compound & space group & case & theory & cleaving energy [J m-2] \\
\hline
TiSnS$_{2}$Se$_{2}$ & No. 10 & two-dimensional crystal, number of layers: 2 & DFT (LDA) & 0.34 \\
In$_{5}$GaSe$_{6}$ & No. 8 & two-dimensional crystal, 1-layer slab & r²SCAN+D3(BJ) & 0.25 \\